Gd3MnGaS7 (P63): theory against experiment

Lattice constant c. Calculations give 6.173 Å with PBE+U. In the lab it is 6.07 Å.

Lattice constant a. Calculations give 9.805 Å with PBE+U. Measurements give 9.7 Å.